| Crystal | Symmetry | Case | Functional | Remark | Result |
|---|---|---|---|---|---|
| tetragonal EuGa₂Zn₂ | P4/nmm | - | DFT-PBEsol | doubtful | density of states within about 0.4 eV of the Fermi level 1.543 states/eV per atom |
| orthorhombic Fe₅NiPt₂ | Pbam | - | DFT-PBEsol | - | density of states within about 0.4 eV of the Fermi level 1.034 states/eV per atom; spin polarisation near the Fermi level -21.33 %; largest spin moment on one atom 2.732 μB |
| Sr2ScRuO6 | C2/m | neutral O interstitial, 30-atom cell | DFT-PBEsol | not the ground state; doubtful: the moment doesn't fit the electron count, so bands are partly filled on this k-mesh | density of states within about 0.4 eV of the Fermi level 0.250 states/eV per atom; spin polarisation near the Fermi level 31.11 %; net spin moment of the cell 8.618 μB; largest spin moment on one atom 1.529 μB |
| tetragonal CoZr₂ | I4/mcm | - | DFT-PBEsol | - | density of states within about 0.4 eV of the Fermi level 1.184 states/eV per atom |
| Pd2Sb | Cc | Bi substituting for Sb (9-fold site), 1 in 12 | DFT (r2SCAN) | - | density of states within about 0.4 eV of the Fermi level 0.291 states/eV per atom |
| tetragonal Al₃Co₂Ru | P4/mmm | neutral point defect V(Al) (8-fold site), supercell size: 24 atoms | DFT-PBEsol | - | density of states within about 0.4 eV of the Fermi level 0.803 states/eV per atom |
| rhombohedral Mn₃S₈Y₃ | R-3m | point defect Ni(Mn) (4-fold site), 1 of 6 replaced | DFT (r2SCAN) | not the ground state; doubtful: the run may have ended in a false, metastable or unconverged electronic or spin state | density of states within about 0.4 eV of the Fermi level 0.264 states/eV per atom; spin polarisation near the Fermi level 30.50 %; net spin moment of the cell 24.79 μB; largest spin moment on one atom 4.353 μB |
| Pt6PdAl | P4/mmm | - | TPSS | - | density of states within about 0.4 eV of the Fermi level 0.928 states/eV per atom |
| MoPt2-type Pt₂W | - | point defect Al(Pt), 1 of 18 replaced | DFT (r2SCAN) | - | density of states within about 0.4 eV of the Fermi level 0.511 states/eV per atom |
| tetragonal Ga₂La₂Sn | P4/mbm | neutral point defect La(Ga), supercell size: 30 atoms | hybrid DFT (HSE06) | - | density of states within about 0.4 eV of the Fermi level 0.478 states/eV per atom |
| cubic NSr₃Zn | Pm-3m | neutral point defect V(Zn), supercell size: 35 atoms | hybrid DFT (HSE06) | - | density of states within about 0.4 eV of the Fermi level 0.567 states/eV per atom |
| tetragonal Hf₂N₄TiZr | P4/mmm | point defect O(N) (next to 4 Hf and 2 Zr), 1 of 16 replaced | r²SCAN+rVV10 | - | density of states within about 0.4 eV of the Fermi level 0.375 states/eV per atom |
| Fe3Ge | Pm-3m | Ag substituting for Ge, 25% Ag | HSE03 | - | density of states within about 0.4 eV of the Fermi level 0.606 states/eV per atom; spin polarisation near the Fermi level -54.64 %; net spin moment of the cell 34.68 μB; largest spin moment on one atom 3.062 μB |
| rhombohedral Al₈C₃N₄ | R-3m | - | HSEsol | - | density of states within about 0.4 eV of the Fermi level 0.071 states/eV per atom |
| orthorhombic PdSr₃ | Cmcm | point defect Ba(Sr) (14-fold site), 1 of 18 replaced | optB88-vdW | - | density of states within about 0.4 eV of the Fermi level 0.671 states/eV per atom |
| Hf2TiMoN2 | Amm2 | P substituting for N (next to 4 Hf, 1 Mo and 1 Ti), 1 in 8 | hybrid DFT (HSE06) | - | density of states within about 0.4 eV of the Fermi level 0.392 states/eV per atom |
| ZrTi2N3 | P-3m1 | - | hybrid DFT (HSE06) | - | density of states within about 0.4 eV of the Fermi level 0.299 states/eV per atom |
| hexagonal N₃Y₄Zn | P6₃/mmc | neutral point defect V(Y) (6-fold site), supercell size: 48 atoms | BEEF-vdW | - | density of states within about 0.4 eV of the Fermi level 0.429 states/eV per atom |
| tetragonal Co₂HfIr₂TiZn₂ | P-4m2 | neutral point defect Zn(Hf), supercell size: 32 atoms | DFT (LDA) | doubtful: the average over energy may be far from the value at the Fermi level itself, and can even change the other way | density of states within about 0.4 eV of the Fermi level 0.444 states/eV per atom |
| Sc6CuTeSe | P-6 | - | DFT (LDA) | - | density of states within about 0.4 eV of the Fermi level 1.185 states/eV per atom |
| trigonal CNP₂Ti₄ | P-3m1 | point defect Sb(P), 1 of 8 replaced | HSE12s | - | density of states within about 0.4 eV of the Fermi level 0.326 states/eV per atom |
| trigonal AuIn₂NiPd | P3m1 | neutral point defect Au(Ni) (next to 1 Au, 7 In and 3 Ni), supercell size: 30 atoms | r²SCAN+rVV10 | - | density of states within about 0.4 eV of the Fermi level 0.412 states/eV per atom |
| Mg3Ag2Ga9 | C2/m | - | HSE12 | doubtful | density of states within about 0.4 eV of the Fermi level 0.216 states/eV per atom |
| monoclinic C₈Ta₅VW₂ | Cm | neutral point defect Vac(W) (site 1 of 2), supercell size: 48 atoms | rMS-RPBEl | doubtful: the average over energy may be far from the value at the Fermi level itself, and can even change the other way | density of states within about 0.4 eV of the Fermi level 0.330 states/eV per atom |